* SiBi4Te7 (space group P-3m1), +0.75% biaxial strain in the (0001) plane: rev-vdW-DF2 computed energy gap 0.34 eV
* HfSnO4 (space group I-4m2, tetragonal): DSH computed energy gap 6.17 eV
* CuSe (space group I4/m): HSE06 computed energy gap 0.00 eV
* Lu3PdNi2 (space group P4/mmm): WC computed energy gap 0.00 eV
* Ga4Al4Se7S (space group P3m1, trigonal), 4.5 GPa: HSE06+D3 computed energy gap 1.41 eV
* ZrSe3 (space group P2_1/m, monoclinic): HSE06+D3(BJ) computed energy gap 1.03 eV [experiment: optical gap 1.25 eV (ZrSe3 type)]
* Ni6BBi2 (space group Fm-3m, cubic), uniaxial ε_[110] = +1%, ε_⊥ = 0: PBEsol computed energy gap 0.00 eV
* InYAl2N4 (space group P3m1, trigonal): LDA computed energy gap 1.38 eV
* Pt7LiCu4 (space group Pmm2, orthorhombic): HSE06 computed energy gap 0.00 eV
* Ag3InP2O8 (space group C2/m), +3% biaxial strain in the (001) plane, other dimensions held: LDA computed energy gap 1.17 eV
* In2CaGe (space group Fm-3m, cubic), cell parameters taken from Li2CaGe: HSE06 computed energy gap 0.00 eV
* Al8P5As3 (space group Amm2), on the lattice of Al8P5Sb3: HSE06 computed energy gap 2.23 eV